With LAK on r2SCAN geometries, we obtain for bulk SiGe (F-43m) in which 3.12% of the germanium sites are occupied by zinc (impurity density 7.3×10²⁰ cm⁻³) (ordered alloy, periodic array of neutral dopants, at the undoped r2SCAN lattice, no spin-orbit coupling) (remark: not checked against measurements; the band is ill-defined at some k-points) a band-unfolding weight on the Fermi surface of 67 %, a proportion of the band's wavefunction weight on Zn sites at E = EF of 11 % and a host band weight on the substitution site before doping (at the Fermi surface) of 1.8 %.
Calculations on hexagonal 2H-MoSe2 (P63/mmc) with Se sites 1% occupied by P (3.2×10²⁰ dopants/cm³) (bulk layered crystal, periodic array of neutral dopants, at the undoped r2SCAN+rVV10 lattice, no spin-orbit coupling) with r2SCAN on r2SCAN+rVV10 geometries (remark: not checked against measurements) yield a band-unfolding weight on the Fermi surface of 61 %, a proportion of the band's wavefunction weight on P sites at E = EF of 7.8 % and a host band weight on the substitution site before doping (at the Fermi surface) of 0.3 %.